First-principles data

gahnite (ZnAl2O4) by diffusion Monte Carlo on cohesion (with LDA's fixed nodes) -> cohesive energy by diffusion Monte Carlo 5.68 eV per atom